{"compound": "tetragonal CrCuAu6", "space_group": "P4/mmm", "method": "r2SCAN", "permittivity at 633 nm (ε1)": -11, "permittivity at 633 nm (ε2)": 10}